Computed values

aqueous conversion of [Ce(C2H4NO2)(H2O)7]²⁺ (capped square antiprismatic, doublet, ligand bound by 2 carboxyl O) to [Ce(C2H4NO2)(H2O)7]²⁺ (square antiprismatic, doublet, ligand bound by 1 carboxyl O), ligand, in any protonation state: glycinate by ωB97M-V/SMD//B3LYP-D4 with 12 explicit outer waters and a learned potential's vibrations (remark: not checked against measurements; unsure by about 10 kJ/mol) → standard Gibbs energy change at 25 °C 22.0 kJ/mol